First-principles data

Within transition-state theory on rev-vdW-DF2//r2SCAN+rVV10, the reaction HfI4 → HfI3* + I* at a full inhibitor layer of pyridine (bound by pyridine → C5H4N* + ½ H2; 4.7 per nm²), less one molecule per cell, on bare tungsten(110) (surface cell area 1.48 nm², p = 10 Pa) (remark: not checked against measurements; from a constrained structure, not a true saddle; the inhibitors move aside, over an unknown barrier; the rate leaves out the wait in a deeper state, so may be far too fast; the top may be a constrained point on the way into the layer; with estimated vibrations) is found to have an Arrhenius activation energy of the surface reaction starting from the adsorbed state at 250 °C of 0.21 eV, a log10 of the forward rate constant from the adsorbed state (s⁻¹) at 250 °C of 10.2, a base-10 logarithm of the reverse rate coefficient in s⁻¹ at 250 °C of -4.0 and a log10 of the reaction probability at 250 °C of -0.3.